Crystal	Symmetry	System	Functional	Excess energy per unit surface area vs. the bulk and free H2 molecules [J/m²]
diamond-cubic Ge	Fd-3m	(111) surface, 6.6 Å film, hydrogen-capped	PET-OMat-S (machine-learned potential)	0.209